Simulation summary

Within r²SCAN, RuPt5 (P4/mmm) is found to have an interband imaginary permittivity ε″ at 3 eV of 13 and an interband imaginary permittivity ε″ at 5 eV of 4.6.

YNi4Zn2 (I4/mmm) was studied in r²SCAN, where its interband imaginary permittivity ε″ at 0.5 eV equals 64, its interband imaginary permittivity ε″ at 0.75 eV equals 53, its interband imaginary permittivity ε″ at 1 eV equals 46, its interband imaginary permittivity ε″ at 1.25 eV equals 38, its interband imaginary permittivity ε″ at 1.5 eV equals 31 and its interband imaginary permittivity ε″ at 2 eV equals 22.